Simulation summary

formula & case & theory & remark & mean ICOHP of the intact back bonds to Rh before the modification (surface Rh bonded to 1 S of the added atoms) [eV] & mean ICOHP of the intact back bonds to Rh after the modification (surface Rh bonded to 1 S of the added atoms) [eV] \\
\hline
initially bare Rh(111), after adsorbing 16.1 S per nm² & 0.75 nm² cell & r2SCAN+rVV10 & a rebuilt layer, which a real surface needn't reach; from a provisional projection; r2SCAN+rVV10's magnetism here may be an artefact & -1.19 & -1.11 \\